Within transition-state theory on ωB97M-V//r2SCAN+rVV10 with a CCSD(T) cluster correction, the reaction O-H* + Si(nPr)Cl3 → O-Si(nPr)Cl2* + HCl (first ligand exchange) on amorphous SiO2 surface with an OH density of 4.1 nm⁻² (A = 1.45 nm² per surface cell) (remark: r2SCAN+rVV10 missed its lab check on barriers; a higher saddle may lie on the way; one patch of a glass that a learned potential made) is found to have a log10 of the rate of crossing the barrier in s⁻¹ (from the gas at 1 Torr, per free site, 100 °C) of -9.5, a log10 of the rate of crossing the barrier in s⁻¹ (from the gas at 1 Torr, per free site, 200 °C) of -7.8, a log10 of the rate of crossing the barrier in s⁻¹ (from the gas at 1 Torr, per free site, 300 °C) of -6.6, a log10 of the rate of crossing the barrier in s⁻¹ (from the gas at 1 Torr, per free site, 400 °C) of -5.8, a log10 of the rate constant of crossing the barrier in s⁻¹ (from the adsorbed state, 100 °C) of -7.3 and a log10 of the rate constant of crossing the barrier in s⁻¹ (from the adsorbed state, 200 °C) of -3.3. The reaction H2(g) + Br* → H* + HBr(g) (exchange with a surface group; the two bonds swap partners) at a surface Si atom on Br-covered Si(111) (1.15 nm² cell) was studied in transition-state theory on r2SCAN+rVV10 (remark: not checked against measurements; a higher saddle may lie on the way), where its log10 of the rate of crossing the barrier in s⁻¹ (from the gas at 1 Torr, per free site, 400 °C) equals -12.7, its log10 of the rate of crossing the barrier in s⁻¹ (from the gas at 1 Torr, per free site, 600 °C) equals -8.9, its log10 of the rate of crossing the barrier in s⁻¹ (from the gas at 1 Torr, per free site, 800 °C) equals -6.5 and its log10 of the rate of crossing the barrier in s⁻¹ (from the gas at 1 Torr, per free site, 1000 °C) equals -4.8.